| crystal | system | functional | remark | stable charge state at the VBM of Si0.75Ge0.25 [e] | thermodynamically stable charge state at E_F = E_CBM in Si0.75Ge0.25 [e] |
|---|---|---|---|---|---|
| a regular Si-Si bond with added N near the interface of SiO2 on Si0.75Ge0.25(001) strained to Si | 1.6 Å into the Si0.75Ge0.25 from interface 1 | TASK | one site in one model; shallow levels aren't counted; the defect moves or rebonds away from this site; its rebonding leaves an atom further out short of a bond | 1 | -1 |